We ran r2SCAN on FeRh9Pt2 (P4/mmm, no. 123) and found that its log moment slope with log volume is 1.22 and its hydrostatic bulk modulus is 266 GPa.